First-principles data

HSE06+SOC gives hole transport in SrH₄P₂O₆ [#2] (remark: The holes are so heavy that they may hop rather than move in bands, which the calculation assumes) a Seebeck coefficient at 600 K (doping 1e+18 per cm³) of 825 μV/K, a Seebeck coefficient at 600 K (doping 1e+19 per cm³) of 627 μV/K, a Seebeck coefficient at 600 K (doping 1e+20 per cm³) of 428 μV/K and a Seebeck coefficient at 600 K (doping 1e+21 per cm³) of 230 μV/K.
r2SCAN+rVV10 predicts that PtP₂O₆F₂ [#147] has a theoretical least direct gap with spin-orbit coupling of 2.97 eV.